C12H10Cd2N16 (space group P-1) | r²SCAN+rVV10 | formation energy: 0.2 eV/atom
cubic S8V4Zn (space group F-43m, cubic) | r²SCAN shifted to the HSE06 gap | n(0): 3.35 | ion-clamped dielectric constant: 11.2 | n at 589 nm: 4.19 | photon energy hν at the 1 per micron onset of direct absorption: 1.57 eV | calculated energy difference ΔE (absorption onset minus band gap): 0.13 eV | photon energy hν at the 10 per micron onset of direct absorption: 1.61 eV
LiAgCuCl4 (space group Imma) | r²SCAN+U | per-atom electron population of the occupied Ag(4d) states: 9.9 | silver 4d band centre (filled states only, valence band top at zero): -1.63 eV | per-atom electron population of the occupied Cu(3d) states: 9.4 | copper 3d band centre (filled states only, valence band top at zero): -3.66 eV | per-atom electron population of the occupied Cl(3p) states: 5.6 | chlorine 3p band centre (filled states only, valence band top at zero): -2.54 eV
cubic IrYZn4 (space group F-43m, cubic) | DFT (r2SCAN) | elastic tensor component C11: 229 GPa | elastic tensor component C12: 85.2 GPa | elastic tensor component C44: 64.6 GPa
rhombohedral ClF6PSr (space group R3m, rhombohedral) | r²SCAN shifted to the HSE06 gap | n(0): 1.47 | ion-clamped dielectric constant: 2.16 | n at 589 nm: 1.48 | long-wavelength birefringence: 0.032 | birefringence at a wavelength of 589 nm: 0.035 | νd: 75
Ga2TiF6 (space group C2/m) | hybrid DFT (HSE06) | calculated minimum vertical gap between the valence and conduction bands: 3.23 eV | calculated band gap in the presence of spin-orbit coupling: 3.23 eV
hexagonal F2Gd2OSe (space group P63/m, hexagonal) | DFT (r2SCAN) | per-atom electron population of the occupied Se(4p) states: 4.7 | selenium 4p band centre (filled states only, valence band top at zero): -1.20 eV | per-atom electron population of the occupied F(2p) states: 5.5 | fluorine 2p band centre (filled states only, valence band top at zero): -5.48 eV
tetragonal CrPt5Sb (space group P4/mmm, tetragonal) | DFT (r2SCAN) | real part of the dielectric function at 633 nm: -2.8 | imaginary part of the dielectric constant at a wavelength of 633 nm: 33
orthorhombic Ba4OSbTe (space group Cmcm, orthorhombic) | r²SCAN+rVV10 | per-atom electron population of the occupied Ba(5p) states: 5.9 | barium 5p band centre (filled states only, Fermi level at zero): -14.86 eV | per-atom electron population of the occupied Sb(5s) states: 1.8 | antimony 5s band centre (filled states only, Fermi level at zero): -9.28 eV | per-atom electron population of the occupied Sb(5p) states: 4.8 | antimony 5p band centre (filled states only, Fermi level at zero): -2.50 eV
trigonal AgF6RbTc (space group P-31c, trigonal) | hybrid DFT (HSE06) | calculated band gap: 4.2 eV
monoclinic C4H11NO3S (space group P21/c, monoclinic) | r²SCAN+rVV10 | formation energy: -0.5 eV/atom
tetragonal CaP2Ru2 (space group I4/mmm, tetragonal) | DFT (r2SCAN) | 450 nm reflectance: 45 % | 550 nm reflectance: 45 % | 633 nm reflectance: 44 % | 650 nm reflectance: 43 %